Simulation summary

Ir3Sn (space group Pm-3m) by PET-OMAD-S (machine-learned potential) -> heat of formation 0.04 eV atom⁻¹
Cs2Tl2NiPdSe4 (space group Pmm2), superlattice with a 1 + 1 repeat by r2SCAN -> heat of formation -0.69 eV atom⁻¹
SmCoGe (space group P4/nmm) by LDA -> net magnetization 1.99 μB/atom
Si2SnGe (space group P-4m2), 2 + 2 superlattice by MACE-MPA-0 (machine-learned potential) -> G_Hill 30.02 GPa, Young's modulus E in the Hill approximation 78.70 GPa, Hill-averaged Poisson ratio 0.311, calculated Vickers hardness (empirical relation) 4.534 GPa, polycrystalline longitudinal sound velocity 5.104 km/s, S-wave velocity of the polycrystalline material 2.675 km/s